| formula | symmetry | functional | theoretical whole band gap of the insulating spin [eV] |
|---|---|---|---|
| monoclinic IrMnCl6 | C2, No. 5 | r²SCAN+U+rVV10 | 2.60 |
| CsNi2F6 | Fd-3m | r2SCAN | 2.57 |
| trigonal Ce3IBr7 | P3m1, No. 156 | r²SCAN+rVV10 | 4.20 |
| triclinic GaZn2F8 | P-1, No. 2 | r²SCAN+rVV10 | 6.21 |
| tetragonal V4KO8 | I4/m, No. 87 | r2SCAN | 3.23 |
| cubic Mn2ZnS4 | Fd-3m, No. 227 | r2SCAN | 1.08 |